Simulation summary

Compound & Space group & Theory & Computed minimum direct energy gap [eV] & Computed band gap with SOC [eV] & Computed min. direct gap (incl. SOC) [eV] \\
\hline
tetragonal AgZn$_{2}$GaO$_{4}$ & I$\bar{4}$2m & GW (G0W0@r2SCAN) & 2.37 & 2.05 & 2.33 \\